Calculated properties

crystal, symmetry, system, measured, method, remark, result
Na2BeSnP2, "P3m1, no. 156", -, -, DFT-HSE06, -, cell volume per atom 21.3 Å³ per atom
Au5Cd, P-62m, -, -, SevenNet-l3i5 (machine-learned potential), -, bulk elastic modulus 118 GPa
zinc(II) sulfide, "R3m, no. 160", on the lattice of ZnSe, "unstrained ZnS (sphalerite, F-43m): band gap = 3.6 eV (at Γ)", M05, -, calculated minimum vertical band gap 3.424 eV
Hf2SnSSe5, "P3m1, no. 156", -1% biaxial strain in the (0001) plane, -, MGGAC, -, hole effective mass (harmonic mean over directions) 0.327 m_0
NaLi2CrO4, "I-42m, no. 121", at 2.5 GPa, -, DFT-r2SCAN, -, total magnetic moment per atom 0.12 μB per atom
MgBe3SeTe3, "R3m, no. 160", -, -, DFT-PBEsol, -, Debye characteristic temperature from elastic data 291.6 K
AuS2Cl, C2221, -, -, DFT (LDA), doubtful: it relaxed to a cell whose proportions differ from the given one's by over 8%, conduction-band effective mass 0.64 m_0
V5S4Se6, "P3m1, no. 156", -2.4% uniaxial strain along [1-100], -, r2SCAN+D3(BJ), -, lattice parameter along the a axis 3.210 Å; cell parameter along the c axis 30.35 Å; volumetric mass density 5.180 g cm⁻³; average nearest-neighbor distance ⟨dNN⟩ 2.379 Å; shortest center-to-vertex distance in the Se coordination polyhedron 2.438 Å; largest Se–ligand distance in the first coordination shell 2.477 Å